Formula	Case	Functional	Remark	Result
4H-SiC (0001) surface with all dangling bonds capped by H	reaction SiH4(g) + H* → SiH3* + H2(g) (exchange with a surface group; the molecule's Si atom gives one of its own H atoms to the leaving group, and takes the surface's) at a surface Si atom, surface supercell of 0.98 nm²	r2SCAN+rVV10	the path's product lies well above the lowest	zero-point correction to the reaction energy (from the separated reactants to the separated products) -0.16 eV
Si0.5Ge0.5(100)(2×1) with two F per dimer (one on each atom)	etch step (*GeF)(*Si)2SiF + F2(g) → (*GeF)(*Si)SiF2 + *SiF (F2 breaking the Si-Si back bond), scission of the 2.35 Å bond at the Si center initially coordinated by one F (1.59 Å), two Si (2.35, 2.35 Å) and one Ge (2.47 Å), 1.22 nm² cell	r2SCAN+rVV10	one random arrangement of the alloy	zero-point correction to the reaction energy (from the separated reactants to the product) 0.08 eV
amorphous InGaZnO4	reaction Ga-O + HBr → Ga-Br + H-O of one molecule with one Ga-O bond, at one 1.84 Å bond picked as typical, with the attacked Ga bonded to 4 O, and the leaving O to 2 Ga and 1 Zn at angles of 115° and 122° to the bond	r2SCAN+rVV10	a learned potential made the glass; other bonds change too; the molecule splits at another bond first; the attacked bond doesn't fully break	zero-point correction to the reaction energy (from the free gas and the empty glass) 0.12 eV
Si(111), with one F on each top Si atom	etch step Cl2(g) → Cl (on a further Si) + Cl (on a further Si), with the surface's Si-Si and Si-Si parted, and Si-F formed (the first reaction of Cl2 near the Si-Si back bond of (*Si)SiF3; once the site has reacted with 2 F2), 1.15 nm² cell	r2SCAN+rVV10	a ligand bridges two atoms, which the equation doesn't show; an adsorbed atom starts beneath the surface	zero-point correction to the reaction energy (from the separated reactants to the product) 0.04 eV